DFT results

Formula	Space group	Case	Method	Remark	Result	lab value
MnO	P42/mmc, #131	-	DFT-r2SCAN	not the ground state	average DOS within approximately ±0.2 eV of the Fermi level 0.454 states/eV per atom; average band velocity magnitude at EF 3.473 10⁵ m/s; spin polarisation near the Fermi level 31.95 %; largest local spin magnetic moment μ_spin 3.727 Bohr magnetons	MnO (rock-salt, Fm-3m): ordered moment 4.7 μB (for Mn)
VTa3Nb2C3	P3m1, #156	-	DFT (LDA)	doubtful	average DOS within approximately ±0.2 eV of the Fermi level 0.370 states/eV per atom	-
Mg4RhPd2Au	R-3m, #166	uniaxially strained by +2% along [0001]	TM	-	average DOS within approximately ±0.2 eV of the Fermi level 0.428 states/eV per atom; ΔE vs. the undeformed cell 3.093 meV atom⁻¹; uniaxial tensile stress (negative in compression) 3.239 GPa	-
Ga3P2Bi	P3m1, #156	lattice parameters set to Ga3P2Sb values	DFT-HSE06	-	average DOS within approximately ±0.2 eV of the Fermi level 0.031 states/eV per atom	-
Pt5GeSi3	Amm2	-	DFT-PBEsol	-	average DOS within approximately ±0.2 eV of the Fermi level 0.342 states/eV per atom	-
SrBa2Zn2Ga2	R-3m, #166	-	DFT-HSE06	-	average DOS within approximately ±0.2 eV of the Fermi level 0.587 states/eV per atom	-
Pd2In3	P-3m1, #164	-	BLYP	-	average DOS within approximately ±0.2 eV of the Fermi level 0.307 states/eV per atom	-
Co4Ga3Ge	P4/mmm, #123	uniaxially strained by +1% along [110]	DFT (LDA)	-	average DOS within approximately ±0.2 eV of the Fermi level 0.710 states/eV per atom; spin polarisation near the Fermi level 20.38 %; largest local spin magnetic moment μ_spin 0.446 Bohr magnetons	-